Simulation summary

PBE+D3(BJ) gives ordered Sb2S1.5Te1.5 in Cm, No. 8 a formation energy from the elements of -0.20 eV/atom.
PBEsol predicts that CoMnP2 in Pmn21, No. 31 has a formation energy from the elements of -0.77 eV/atom.
PET-OMat-S+D3(BJ) (machine-learned potential) predicts that CsPbBr2Cl in P4/mmm, No. 123 has a formation energy from the elements of -1.62 eV/atom.
PW91 gives Ti6GaAl5 in C2/m (remark: doubtful: it includes the strain energy of another functional's geometry) a formation energy from the elements of -0.41 eV/atom.
r2SCAN+D3(BJ) predicts that a sheet of Sb2Se3 in Pnma (1 layer) (remark: doubtful: it includes the strain energy of another functional's geometry) has a formation energy from the elements of -0.17 eV/atom.
PET-OMat-S (machine-learned potential) predicts that MnCoPb in P63/mmc, No. 194 has a formation energy from the elements of 0.37 eV/atom.
PET-OMat-S (machine-learned potential) gives CuZnS2 in P3m1, No. 156 a formation energy from the elements of -0.46 eV/atom.
PBEsol gives GaHg in P213 (remark: doubtful: it includes the strain energy of another functional's geometry) a formation energy from the elements of 0.08 eV/atom.
LDA predicts that Ca3AsBr3 in Pm-3m has a formation energy from the elements of -2.03 eV/atom.
r2SCAN gives ordered CdS0.5Se0.5 in Pmn21, No. 31 a formation energy from the elements of -0.77 eV/atom.
PBEsol predicts that Hf3Ni2Si3 in Cmcm has a formation energy from the elements of -0.94 eV/atom.
When NiSi (Pnma) is measured, the formation enthalpy is -20.5 kcal/mol (298 K). SevenNet-0 (machine-learned potential) predicts that MnP-type NiSi in Pnma has a formation energy from the elements of -0.52 eV/atom.
SevenNet-l3i5+D3(BJ) (machine-learned potential) predicts that AgAsO2 in C2 has a formation energy from the elements of -0.77 eV/atom.
SevenNet-l3i5 (machine-learned potential) gives ordered In0.4Ga0.4Al0.2As0.4P0.6 in Cm, No. 8 a formation energy from the elements of -0.36 eV/atom.
PBE predicts that ordered AlAs0.75Sb0.25 in R3m, No. 160 has a formation energy from the elements of -0.38 eV/atom.
PBEsol predicts that ordered Al0.25In0.25Ga0.5Sb in Cm, No. 8 has a formation energy from the elements of -0.08 eV/atom.
r2SCAN+rVV10 gives In3Ga3Se5Te in Cm, No. 8 (remark: doubtful: it includes the strain energy of another functional's geometry) a formation energy from the elements of -0.60 eV/atom.
MACE-MPA-0 (machine-learned potential) gives ordered In0.25Al0.5Ga0.25Sb in Pmm2, No. 25 a formation energy from the elements of -0.15 eV/atom.
In the lab, ZnSnP2 (I-42d) shows a formation enthalpy of -86.6 kJ/mol. optB86b-vdW gives chalcopyrite ZnSnP2 in I-42d (remark: doubtful: it includes the strain energy of another functional's geometry) a formation energy from the elements of -0.19 eV/atom.
LDA gives Sn2Ge4Te3Se3 in Cm, No. 8 (remark: doubtful: it includes the strain energy of another functional's geometry) a formation energy from the elements of -0.21 eV/atom.
PBE+D3(BJ) gives ordered MoSe1.4Te0.6 in Cm, No. 8 a formation energy from the elements of -0.55 eV/atom.
SevenNet-0 (machine-learned potential) gives Ga4AlPN4 in Imm2, No. 44 a formation energy from the elements of -0.38 eV/atom.
PBE+D3(BJ) gives HfPtSSe3 in Cm, No. 8 a formation energy from the elements of -0.86 eV/atom.
LDA gives PrFe2GaSb in I4mm, No. 107 (remark: doubtful) a formation energy from the elements of -0.36 eV/atom.
PBEsol gives InLiO in P4/mmm, No. 123 (remark: doubtful: it includes the strain energy of another functional's geometry) a formation energy from the elements of -1.13 eV/atom.
PET-OMat-S (machine-learned potential) gives Mo2ReS6 in Cm, No. 8 (remark: doubtful: it includes the strain energy of another functional's geometry) a formation energy from the elements of -0.69 eV/atom.
r2SCAN gives Cs2LiGaF6 in P-3m1, No. 164 a formation energy from the elements of -3.08 eV/atom.
PET-MAD-S 1.6 (machine-learned potential) predicts that AgIn in P3m1, No. 156 has a formation energy from the elements of 0.05 eV/atom.
RPBE predicts that ordered Cd0.5Hg0.5Se0.5Te0.5 in R3m, No. 160 (remark: doubtful: it includes the strain energy of another functional's geometry) has a formation energy from the elements of -0.36 eV/atom.
LDA predicts that YScIn2N4 in P2/m, No. 10 has a formation energy from the elements of -1.09 eV/atom.
PET-OMat-S (machine-learned potential) predicts that ordered In0.2Ga0.8As0.6Sb0.4 in Imm2, No. 44 has a formation energy from the elements of -0.21 eV/atom.
Measurements on NaNO3 (R-3c) find a formation enthalpy of -467.9 kJ/mol, or -0.9699 eV/atom (298 K). PBEsol predicts that nitratine (NaNO3) in R-3c, No. 167 has a formation energy from the elements of -1.06 eV/atom.